When MgZrIn₂ (I4/mmm) is calculated with r²SCAN, the (ρλ)_max (worst transport axis) is 34.7 ×10⁻¹⁶ Ω m².

When Hf2Pt9Ag (P4/mmm) is calculated with r²SCAN, the Hf-5d N(EF) per eV per Hf atom is 0.24, the Pt-5d N(EF) per eV per Pt atom is 0.73 and the Ag-4d N(EF) per eV per Ag atom is 0.18.

When C₈H₁₄ClNO (P2₁) is calculated with r2SCAN+rVV10, the mean atomic volume is 8.9 A^3/atom.

We ran r2SCAN+rVV10 shifted to the HSE06 gap on CsNaMg2Sb2 (P4mm) and found that its n⊥c (λ = 589 nm) is 3.29 and its refractive index at 589 nm for light polarized along c is 3.43.

When La₆MnGe₂S₁₄ (P3) is calculated with r²SCAN, the barycentre of the filled part of the Ge 4s band referenced to the valence band edge Ev is -10.49 eV, the Ge 4p PDOS per atom integrated over occupied states is 2.2, the S 3p PDOS per atom integrated over occupied states is 4.7 and the barycentre of the filled part of the S 3p band referenced to the valence band edge Ev is -2.54 eV.

We ran r²SCAN on Hf₄Ni₃Pt (Pmm2) and found that its elastic stiffness C11 is 216 GPa, its elastic stiffness C12 is 146 GPa, its elastic stiffness C13 is 120 GPa, its elastic stiffness C22 is 241 GPa, its elastic stiffness C23 is 143 GPa and its elastic stiffness C33 is 255 GPa.

We ran r²SCAN on AuSc₄N₃ (P6₃/mmc) and found that its distance between the nearest scandium and nitrogen atoms is 2.19 Å and its distance between the nearest gold and scandium atoms is 2.94 Å.

We ran r2SCAN+U on EuGa₂ (P6/mmm) and found that its avg. spin mag. moment per Eu (own + induced) is 7.18 μB.

When Ca₄AlSn₃ (I4/mcm) is calculated with r²SCAN, the K0 is 42 GPa.

We ran r²SCAN on GdPdPtIn (P63mc) and found that its width of the hyperbolic frequency range is 0.00 eV and its average imaginary part of the interband relative permittivity (800–2500 nm) is 35.

We ran r²SCAN on TaNb₂Ge (I-4) and found that its Ta 5d PDOS per atom integrated over occupied states is 3.9, its occupied Ta 5d band centre relative to EF is -2.06 eV, its Nb 4d PDOS per atom integrated over occupied states is 4.3, its occupied Nb 4d band centre relative to EF is -2.05 eV, its Ge 4s PDOS per atom integrated over occupied states is 1.2 and its occupied Ge 4s band centre relative to EF is -9.60 eV.

We ran r2SCAN+rVV10 on ZrInBi (P4/nmm) and found that its unscreened free-carrier plasma energy ħω_p is 4.06 eV, its smallest eigenvalue of the unscreened plasma frequency tensor is 3.35 eV, its lowest bulk plasmon energy is 13.75 eV, its plasmonic quality factor −ε1/ε2 at 633 nm is 0.06, its solar absorptivity of the opaque material is 39 % and its visible light transmittance of a 10 nm film is 15 %.

When Ra₂PdO₃ (Immm) is calculated with r²SCAN, the distance between the nearest palladium and oxygen atoms is 2.06 Å and the distance between the nearest radium and oxygen atoms is 2.78 Å.

When C₁₂H₁₀Cl₂HgN₂ (P-1) is calculated with r2SCAN+rVV10 shifted to the HSE06 gap, the calculated absorption onset energy minus bandgap is 0.04 eV, the threshold energy for direct absorption of 10 per micrometer is 3.14 eV, the α at 589 nm (direct transitions only) is 0.00 per μm and the limiting efficiency of a 0.5-micrometre-thick solar cell based on the direct absorption spectrum is 5.1 %.

When Ba₂Eu₂BiAsO (I4mm) is calculated with HSE, the calculated energy gap is 0.26 eV.

We ran r2SCAN+rVV10 on tetragonal LaBiOS₂ and found that its me* in the ab plane is 0.14 m_e and its electron effective mass along c is 12 m_e.